Calculated properties

formula  symmetry  case  functional  remark  result
hafnium oxide (HfO$_2$)  Pca2$_1$, orthorhombic  hydrogen in an interstitial position adjacent to a titanium-on-hafnium substitution, charge -2, spin 1/2, about C1 symmetry, nucleus: O with 2 Hf at 2.02 to 2.12 Å and 1 Ti at 2.12 Å, 2.12 Å from the atom with the most spin  DD-PBE0 on HSE06 geometries  the electron may be partly the host's own  isotropic ¹⁷O hyperfine coupling a 2.23 MHz; axial ¹⁷O hyperfine coupling b (A∥ = a + 2b) -2.04 MHz; quadrupole coupling eQVzz/h of ¹⁷O 1.76 MHz; net spin on the atom (in its Voronoi cell) 0.015 electrons
ordered Hf$_{0.5}$Zr$_{0.5}$O$_2$  Pc, monoclinic  silicon-on-hafnium substitution adjacent to a scandium-on-hafnium substitution, polar orthorhombic phase, Hf and Zr in alternate (001) planes, charge 0, spin 1/2, about C1 symmetry, nucleus: O with 1 Si at 1.88 Å, 1 Hf at 2.10 Å and 1 Zr at 2.24 Å, 2.21 Å from the atom with the most spin  DD-PBE0 on HSE06 geometries  a lower, rearranged state exists  isotropic ¹⁷O hyperfine coupling a -51.5 MHz; axial ¹⁷O hyperfine coupling b (A∥ = a + 2b) -42.9 MHz; quadrupole coupling eQVzz/h of ¹⁷O -3.21 MHz; net spin on the atom (in its Voronoi cell) 0.255 electrons
HfSiO4  I41/amd  Sb on Hf's site, charge -2, spin 1/2, about D2d symmetry, nucleus: O with 1 Si at 1.61 Å, 1 Hf at 2.13 Å and 1 Sb at 2.25 Å, 2.25 Å from the atom with the most spin, mean of 4 alike  DD-PBE0 on HSE06 geometries  this charge is never the stable one  isotropic ¹⁷O hyperfine coupling a -5.81 MHz; axial ¹⁷O hyperfine coupling b (A∥ = a + 2b) -1.05 MHz; quadrupole coupling eQVzz/h of ¹⁷O -3.03 MHz; net spin on the atom (in its Voronoi cell) 0.019 electrons
β-gallium oxide  C2/m, monoclinic  hydrogen in an interstitial position adjacent to a beryllium-on-gallium substitution, charge +1, spin 1/2, on the Ga site with 4 O at a mean 1.84 Å, about C1 symmetry, nucleus: O with 1 Be at 1.73 Å and 2 Ga at 1.93 to 2.11 Å, with the most spin  DD-PBE0 on HSE06 geometries  -  isotropic ¹⁷O hyperfine coupling a -69.2 MHz; axial ¹⁷O hyperfine coupling b (A∥ = a + 2b) -116 MHz; quadrupole coupling eQVzz/h of ¹⁷O -10.2 MHz; net spin on the atom (in its Voronoi cell) 0.747 electrons
corundum (alumina)  -  aluminum-site vacancy adjacent to a zinc-on-aluminum substitution, charge -2, spin 1, about C1 symmetry, nucleus: O with 4 Al at 1.85 to 2.08 Å, 2.29 Å from the atom with the most spin  PBEsol on HSE06 geometries  -  isotropic ¹⁷O hyperfine coupling a -11.7 MHz; axial ¹⁷O hyperfine coupling b (A∥ = a + 2b) -10.9 MHz; quadrupole coupling eQVzz/h of ¹⁷O 3.08 MHz; net spin on the atom (in its Voronoi cell) 0.133 electrons
m-zirconia  -  interstitial oxygen adjacent to a hafnium-on-zirconium substitution, charge -1, spin 1/2, about C1 symmetry, nucleus: O with 3 Zr at 2.05 to 2.16 Å, 2.51 Å from the atom with the most spin  r2SCAN on HSE06 geometries  this charge is never the stable one; in a test radical the isotropic part was over 25% off the all-electron value  isotropic ¹⁷O hyperfine coupling a -10.5 MHz; axial ¹⁷O hyperfine coupling b (A∥ = a + 2b) -6.91 MHz
α-quartz germanium dioxide  P3$_1$21, trigonal  nitrogen-on-oxygen substitution adjacent to an aluminum-on-germanium substitution, charge 0, spin 1, about C1 symmetry, nucleus: O with 1 Al at 1.71 Å and 1 Ge at 1.71 Å, 2.82 Å from the atom with the most spin  r2SCAN on HSE06 geometries  in a test radical the isotropic part was over 25% off the all-electron value  isotropic ¹⁷O hyperfine coupling a -4.27 MHz; axial ¹⁷O hyperfine coupling b (A∥ = a + 2b) -2.94 MHz
antiferrodistortive strontium titanate  -  iridium-on-titanium substitution, charge +2, spin 3/2, about C1 symmetry, nucleus: O with 2 Ti at 1.91 to 2.01 Å and 2 Sr at 2.70 to 2.72 Å, 4.31 Å from the atom with the most spin, mean of 6 alike  PBEsol on HSE06 geometries  some of the distortion may be the host's own  isotropic ¹⁷O hyperfine coupling a -0.29 MHz; axial ¹⁷O hyperfine coupling b (A∥ = a + 2b) -0.68 MHz; quadrupole coupling eQVzz/h of ¹⁷O -0.52 MHz; net spin on the atom (in its Voronoi cell) 0.012 electrons
InGaZnO4  P2/m  Mg on Zn's site next to W on In's site, Ga and Zn ordered in rows, charge +2, spin 1/2, on the In site with 6 O at a mean 2.19 Å, about C1 symmetry, nucleus: O with 1 W at 2.01 Å, 1 Zn at 2.06 Å and 2 In at 2.22 to 2.24 Å, 2.01 Å from the atom with the most spin, the higher in isotropic coupling's size of 2 such  DD-PBE0 on HSE06 geometries  sensitive to the k-mesh  isotropic ¹⁷O hyperfine coupling a -4.03 MHz; axial ¹⁷O hyperfine coupling b (A∥ = a + 2b) -5.26 MHz; quadrupole coupling eQVzz/h of ¹⁷O -0.93 MHz; net spin on the atom (in its Voronoi cell) 0.043 electrons
zinc oxide (ZnO)  -  magnesium-on-zinc substitution adjacent to a silver-on-zinc substitution, charge 0, spin 1/2, about C1 symmetry, nucleus: O with 4 Zn at 1.98 to 2.00 Å, 3.05 Å from the atom with the most spin  HSE06  -  isotropic ¹⁷O hyperfine coupling a -4.21 MHz; axial ¹⁷O hyperfine coupling b (A∥ = a + 2b) -2.02 MHz; quadrupole coupling eQVzz/h of ¹⁷O 0.60 MHz; field-gradient asymmetry η 0.16; net spin on the atom (in its Voronoi cell) 0.011 electrons; net s spin on the atom (in its PAW sphere) 0.001 electrons
alpha-quartz SiO2  P3221  Hf on Si's site next to Zr on Si's site, charge -1, spin 1/2, about C1 symmetry, nucleus: O with 1 Si at 1.59 Å and 1 Zr at 1.97 Å, 1.97 Å from the atom with the most spin  r2SCAN on HSE06 geometries  a lower, rearranged state exists; in a test radical the isotropic part was over 25% off the all-electron value  isotropic ¹⁷O hyperfine coupling a -11.7 MHz; axial ¹⁷O hyperfine coupling b (A∥ = a + 2b) -2.30 MHz
anatase TiO2  I41/amd  Zn on Ti's site, charge -1, spin 1/2, about C2v symmetry, nucleus: O with 2 Ti at 2.07 Å and 1 Zn at 2.21 Å, with the most spin  DD-PBE0 on HSE06 geometries  this charge is never the stable one  isotropic ¹⁷O hyperfine coupling a -42.5 MHz; axial ¹⁷O hyperfine coupling b (A∥ = a + 2b) -127 MHz; quadrupole coupling eQVzz/h of ¹⁷O -13.9 MHz; net spin on the atom (in its Voronoi cell) 0.867 electrons
cubic Y2O3  Ia-3  Ni on Y's site, charge 0, spin 1/2, on the Y site with 6 O at a mean 2.28 Å, about Ci symmetry, nucleus: O with 1 Ni at 2.00 Å and 3 Y at 2.34 to 2.35 Å, 2.0 Å from the atom with the most spin, mean of 2 alike  HSE06  -  isotropic ¹⁷O hyperfine coupling a -3.37 MHz; axial ¹⁷O hyperfine coupling b (A∥ = a + 2b) 8.61 MHz; quadrupole coupling eQVzz/h of ¹⁷O -6.11 MHz; field-gradient asymmetry η 0.20; net spin on the atom (in its Voronoi cell) -0.064 electrons; net p spin on the atom (in its PAW sphere) -0.055 electrons
MgO  Fm-3m  Li on Mg's site next to a vacancy of Mg, charge -1, spin 1, about C2v symmetry, nucleus: O with 5 Mg at 1.99 to 2.06 Å, 3.04 Å from the atom with the most spin, mean of 2 alike  HSE06  -  isotropic ¹⁷O hyperfine coupling a -0.93 MHz; axial ¹⁷O hyperfine coupling b (A∥ = a + 2b) -1.76 MHz; quadrupole coupling eQVzz/h of ¹⁷O 1.21 MHz; field-gradient asymmetry η 0.24; net spin on the atom (in its Voronoi cell) 0.018 electrons; net p spin on the atom (in its PAW sphere) 0.017 electrons